{"compound": "L21 Co2FeSi", "system": "uniaxial strain ∥ [111]: +3%", "method": "PET-OMat-S (machine-learned potential)", "energy difference ΔE with respect to the unstrained lattice [meV atom⁻¹]": 8.082, "stress along the uniaxial loading direction (positive for tension) [GPa]": 7.494}
{"compound": "Mg1 Te7 Zn6", "space_group": "R3m, No. 160", "system": "+2.25% (11-20) biaxial strain", "method": "PET-OMat-S (machine-learned potential)", "energy difference ΔE with respect to the unstrained lattice [meV atom⁻¹]": 7.150, "mean biaxial stress (tension positive) [GPa]": 1.699}
{"compound": "A15 Ti3Ir", "space_group": "Pm-3n", "system": "+2.25% uniaxial strain along [110], other dimensions held", "method": "r2SCAN-L", "energy difference ΔE with respect to the unstrained lattice [meV atom⁻¹]": 2.171, "stress along the uniaxial loading direction (positive for tension) [GPa]": 3.654}
{"compound": "AlBN2", "space_group": "P3m1", "system": "-0.75% biaxial strain in the (0001) plane", "method": "PET-OMat-S (machine-learned potential)", "energy difference ΔE with respect to the unstrained lattice [meV atom⁻¹]": 1.566, "mean biaxial stress (tension positive) [GPa]": -4.069}
{"compound": "Na2 O6 Se1 Zr1", "space_group": "R-3, No. 148", "system": "+2% (0001) biaxial strain", "method": "r²SCAN", "energy difference ΔE with respect to the unstrained lattice [meV atom⁻¹]": 8.195, "mean biaxial stress (tension positive) [GPa]": 6.022}
{"compound": "infinite-layer SrCuO2", "space_group": "P4/mmm", "system": "-0.75% uniaxial strain along [001]", "method": "CHGNet 0.3.0 (machine-learned potential)", "energy difference ΔE with respect to the unstrained lattice [meV atom⁻¹]": 0.288, "stress along the uniaxial loading direction (positive for tension) [GPa]": -0.877}
{"compound": "Au5 Nb1", "space_group": "Cmmm, No. 65", "system": "-1% (001) biaxial strain", "method": "PET-OMat-S (machine-learned potential)", "energy difference ΔE with respect to the unstrained lattice [meV atom⁻¹]": 1.093, "mean biaxial stress (tension positive) [GPa]": -0.944}
{"compound": "Sn2GeSe6", "system": "sheet, +1% biaxial strain in its plane", "method": "r²SCAN", "energy difference ΔE with respect to the unstrained lattice [meV atom⁻¹]": 2.149, "average in-plane stress (tensile positive) [N/m]": 0.866}